| Formula | Symmetry | System | Functional | Quadrupole coupling eQVzz/h of ²⁷Al [MHz] | Field-gradient asymmetry η | Net spin on the atom (in its Voronoi cell) [electrons] | Net s spin on the atom (in its PAW sphere) [electrons] | Net p spin on the atom (in its PAW sphere) [electrons] | Net d spin on the atom (in its PAW sphere) [electrons] |
|---|---|---|---|---|---|---|---|---|---|
| θ-Al$_{2}$O$_{3}$ | C2/m | F$_{\mathrm{O}}$–F$_{\mathrm{O}}$ complex, charge -1, spin 1/2, on the O site with 3 Al at a mean 1.83 Å and the O site with 3 Al at a mean 1.79 Å, about C1 symmetry, nucleus: Al with 5 O at 1.88 to 2.04 Å, 2.86 Å from the atom with the most spin | HSE06 | -4.74 | 0.78 | 0.239 | 0.059 | 0.048 | 0.010 |
| 2H-AlN | - | Ti$_{\mathrm{Al}}$–Hf$_{\mathrm{Al}}$ complex, charge 0, spin 1, about C1 symmetry, nucleus: Al with 4 N at 1.86 to 1.91 Å, 3.2 Å from the atom with the most spin | HSE06 | 3.18 | 0.83 | 0.009 | 0.002 | 0.003 | 0.001 |